Calculated properties

Sr2Cu3AuSn4 (space group P-4m2) by DFT (r2SCAN) → spectral position of the reflectivity minimum 520 nm, reflectivity at the dip wavelength 38 %
La₃CuIn₃Ge₂ (lanthanum copper indium germanide) (space group #189) by DFT (r2SCAN) → compression modulus 67 GPa
Y5Al2Sb2 (space group Cmce) by r²SCAN+rVV10 (remark: metallic, and in good metals electrons carry most of the heat) → K/G 1.92, longitudinal sound velocity vL 4.72 km s⁻¹, speed of sound (transverse waves) 2.61 km s⁻¹, average sound velocity 2.91 km s⁻¹, Debye characteristic temperature 288 K, κph,min 0.61 W/mK
La3Ir3Si (space group C2/m) by DFT (r2SCAN) → average interband dielectric loss factor ε″ over the 800–2500 nm band 36
intermetallic La₃Cu₃Ag (space group #12) by DFT (r2SCAN) → La 5d contribution to N(EF) in states per eV per La atom 1.21, La 4f contribution to N(EF) in states per eV per La atom 0.11, Cu 3d contribution to N(EF) in states per eV per Cu atom 0.073, Ag 4d contribution to N(EF) in states per eV per Ag atom 0.042
La₂AgCuO₂S₂ (space group #115) by r²SCAN with spin–orbit coupling → valence-band spin-splitting energy 0.00 meV, conduction-band spin splitting 0.00 meV
Y₃PtAl₃Si₂ (yttrium platinum aluminum silicide) (space group #189) by DFT (r2SCAN) (remark: metallic, and in good metals electrons carry most of the heat) → electronic contribution to the thermal conductivity at 300 K (Wiedemann–Franz law) 12 W/mK, K/G 1.56, longitudinal sound velocity vL 5.81 km s⁻¹, speed of sound (transverse waves) 3.41 km s⁻¹, average sound velocity 3.78 km s⁻¹, Debye characteristic temperature 420 K, κph,min 0.98 W/mK
intermetallic YPd₁₅Sn₄ (space group #123) by DFT (r2SCAN) → Y 4d PDOS per atom integrated over occupied states 2.0, barycentre of the filled part of the Y 4d band referenced to the Fermi energy -2.77 eV, Pd 4d PDOS per atom integrated over occupied states 9.4, barycentre of the filled part of the Pd 4d band referenced to the Fermi energy -2.75 eV, Sn 5s PDOS per atom integrated over occupied states 1.4, barycentre of the filled part of the Sn 5s band referenced to the Fermi energy -7.56 eV
In₂SiS₃ (space group #2) by r²SCAN+rVV10 → electron band mass 0.52 m0
CsRbGeO₂S (space group #12) by r²SCAN with spin–orbit coupling → r2SCAN+SOC band gap 3.43 eV
PtO2 (space group Pa-3) by DFT (r2SCAN) → elastic tensor component C11 431 GPa, elastic tensor component C12 218 GPa, elastic tensor component C44 183 GPa
K₂YNb₅O₁₅ (potassium yttrium niobium oxide) (space group #127) by DFT (r2SCAN) → convex hull distance ΔE_hull 33 meV atom⁻¹, cohesive energy 6.47 eV per atom, ρ 4.71 g/cm^3
Tl₂BaMnBr₆ (thallium barium manganese bromide) (space group #14) by r²SCAN+U+rVV10 → convex hull distance ΔE_hull 65 meV atom⁻¹, ρ 5.37 g/cm^3, formation energy per atom including spin-orbit coupling -1.435 eV per atom
BaMgAu4Zn2 (space group R-3m) by DFT (r2SCAN) → mean atomic volume 21.1 Å³ per atom
CrNpOS₂ (space group #12) by DFT (r2SCAN) → elastic tensor component C44 69.4 GPa, elastic tensor component C55 58.7 GPa, elastic tensor component C66 68.1 GPa, elastic tensor component C15 -2.6 GPa, elastic tensor component C25 -13.5 GPa, elastic tensor component C35 0.9 GPa
Rb₃K₂TlI₆ (rubidium potassium thallium iodide) (space group #12) by r²SCAN+rVV10 → calculated E_gap 3.94 eV